First-principles data

SrMg2PtGa (I4mm), (100) surface, 8.7 Å film
functional: r2SCAN+SOC
work function: 3.38 eV

IrRhAl4, slab cut parallel to the (010) plane, roughly 7 angstroms thick, using the ordered phase's crystallographic axes, outermost aluminum atoms replaced by nickel
functional: r2SCAN
remark: doubtful
work function: 4.64 eV

rock-salt InAs, (001) surface, 11.3-Å-thick slab
functional: r2SCAN
work function: 4.67 eV
experiment: InAs (phase not stated): work function = 4.5 eV (2e+17 carriers per cm³, 4 K, electron field emission)

L21 ScPt2In, (110) surface, 11.5-Å-thick slab
functional: HSE06
work function: 4.14 eV

Ta5Mo3 (C2/m), (010) surface, 4.8 Å film
functional: HSE06
work function: 3.61 eV

Li, (0001) film, about 15 Å thick, with Mg for the outermost Li
functional: TASK
work function: 3.84 eV

tetragonal ZrPS (P4/nmm), (100) surface, 8.9-Å-thick slab
functional: r2SCAN
work function: 4.29 eV

tetragonal Hf2Pt2InSb (I-42d), (110) surface, 6.7-Å-thick slab
functional: PBEsol
work function: 4.36 eV

tetragonal TaNb2Ge2 (P4/mbm), (100) surface, 3.4-Å-thick slab
functional: r2SCAN
work function: 4.34 eV

rhombohedral CaMgAu2 (R-3m), (11-20) surface, 4.7-Å-thick slab
functional: mBEEF
work function: 3.11 eV

Ga2S2Te, arsenic-on-tellurium substitution (As_Te) in a sheet, substitution level 1/12
functional: r2SCAN
remark: doubtful
work function: 5.36 eV

SrPdAl3 (I4mm), (100) surface, 6.5 Å film
functional: HSEsol
remark: doubtful
work function: 3.48 eV

NdRh2P2 (P4/nmm), (100) surface, 4.1 Å film
functional: PBEsol
work function: 3.94 eV

trigonal SrY2S3 (P-3m1), (11-20) surface, 4.0-Å-thick slab
functional: HSE06
work function: 2.23 eV

CrB-type LaGa (Cmcm), (100) surface, 4.5 Å film
functional: PBEsol
work function: 2.81 eV

monoclinic Cr2ZrS4 (C2/m), (001) surface, 10.8-Å-thick slab
functional: r2SCAN
work function: 4.46 eV

monoclinic Ca2PtAu (P21/m), (110) surface, 10.2-Å-thick slab
functional: optB88-vdW
work function: 4.25 eV

ZrReSe4 (C2/m), sheet, 2 layers
functional: rVV10
work function: 5.46 eV

monoclinic Li8Pb3 (C2/m), (110) surface, 12.1-Å-thick slab
functional: PBEsol
work function: 3.36 eV

Co3Pt4Cu (P4/mmm), (110) surface, 5.7 Å film
functional: HISS
remark: doubtful: the cells may be in different spin or electronic states, so their differences needn't come from the stated change
work function: 4.89 eV

tetragonal TiMoN (I41md), (110) surface, 4.4-Å-thick slab
functional: WC
work function: 3.28 eV

rhombohedral SrAgBi (R-3m), (11-20) surface, 5.0-Å-thick slab
functional: r2SCAN
work function: 3.30 eV

Hf2Si, (100) film, about 10 Å thick
functional: WC
work function: 3.12 eV

monoclinic Zr2Ni7 (C2/m), (001) surface, 17.9-Å-thick slab
functional: PBEsol
work function: 4.94 eV